First-principles data

At the DFT (r2SCAN) level, BaNi2Sn2 (space group C2/m, monoclinic) shows a wavelength of the dip in reflectivity of 450 nm and a reflectance at the dip minimum of 34 %. At the DFT (r2SCAN) level, YZr2Ga9 (space group P4/mmm) shows a wavelength of the dip in reflectivity of 630 nm and a reflectance at the dip minimum of 59 %.